Computed values

According to r²SCAN, monoclinic Ag<sub>7</sub>Al<sub>3</sub> [C2/m] (+0.75% shear strain between [001] and [010]) (remark: doubtful) has an electronic DOS in a window of about ±0.2 eV centered on the Fermi energy of 0.229 states/eV per atom.
At the LDA level, orthorhombic Ni<sub>2</sub>PtSi [Pmc2<sub>1</sub>] (on the lattice of Ni2GeSi) (remark: doubtful: the average over energy may be far from the value at the Fermi level itself, and can even change the other way) shows an electronic DOS in a window of about ±0.2 eV centered on the Fermi energy of 0.382 states/eV per atom.
Experimentally, MnNi3 (Pm-3m) has an ordered moment of 3.18 μB (for Mn, ordered alloy, average Mn moment). According to GGA-PBEsol, MnNi3 [I4/mmm] has an electronic DOS in a window of about ±0.2 eV centered on the Fermi energy of 1.344 states/eV per atom, a spin polarization near E<sub>F</sub> of 11.87 % and a highest spin moment of any atom of 2.946 μ_B.
At the r²SCAN level, NbIr [P4/mmm] (+2% uniaxial strain along [001], other dimensions held) shows an electronic DOS in a window of about ±0.2 eV centered on the Fermi energy of 0.824 states/eV per atom, a ⟨v<sub>F</sub>⟩ of 6.255 10⁵ m/s and a uniaxial tensile stress (negative in compression) of 8.949 GPa.